DFT results

Calculations on the (110) facet of As1 Bi1 Se1 (Pnma, No. 62) (5.2 Å thick layer) with mBEEF yield a CBM depth below vacuum of 3.43 eV. With GGA-PBEsol, we obtain for the (100) facet of Nb1 Pt2 Sc1 Sn2 (Pmn2_1, No. 31) (8.8 Å thick layer) a CBM depth below vacuum of 4.12 eV. Calculations on the (010) facet of Al1 As2 Ga2 N1 (Cm, No. 8) (5.6 Å thick layer) with HISS yield a CBM depth below vacuum of 4.27 eV. With HISS+SOC, we obtain for the (110) surface of Ga3As2Sb (Cmc21) (12.1 Å film) a CBM depth below vacuum of 3.68 eV. With HSE06, we obtain for the (10-10) facet of Al1 Co1 F6 (R-3, No. 148) (4.3 Å thick layer) (remark: doubtful: the cells may differ in a second way, such as a distortion that only some of them made, so their differences needn't come from the stated change) a CBM depth below vacuum of 7.74 eV. Calculations on the (010) facet of Al2 Ga1 P1 Sb2 (Cm, No. 8) (4.2 Å thick layer) with r2SCAN+D3(BJ)-ATM yield a CBM depth below vacuum of 3.66 eV. With WC, we obtain for the (100) facet of Bi1 Mg1 Rb1 (P4/nmm, No. 129) (12.4 Å thick layer) a CBM depth below vacuum of 3.02 eV. With LDA, we obtain for the (11-20) facet of ordered Hg0.5Zn0.5O (R-3m, No. 166) (6.4 Å thick layer) a CBM depth below vacuum of 4.79 eV. With GGA-PBEsol, we obtain for the (11-20) surface of HgGeS (P3m1) (8.9 Å film) a CBM depth below vacuum of 4.37 eV. With HSE06, we obtain for the (010) surface of La5YAs6 (C2/m) (12.8 Å film) a CBM depth below vacuum of 3.30 eV. With r2SCAN+rVV10, we obtain for the (101) facet of scheelite-type lutetium orthovanadate (I4_1/a, No. 88) (13.5 Å thick layer) a CBM depth below vacuum of 3.22 eV. Calculations on a free-standing 2D crystal of InS (indium monosulfide) (R-3m, No. 166) (2-layer) with HSE06+D3 yield a CBM depth below vacuum of 4.39 eV.